Calculated properties

| formula | symmetry | method | DOS within ~0.2 eV of E_F [states/eV per atom] | average v_F [10⁵ m/s] |
|---|---|---|---|---|
| hcp Ta | P63/mmc | AM05 | 1.224 | 5.203 |